First-principles data

Task: estimate the r2SCAN result for cubic cadmium indium sulfide.
Answer: energy of formation -0.8 eV per atom

Task: estimate the HSE06 result for Rb4KBi2 in R-3m.
Answer: calculated band gap 0.1 eV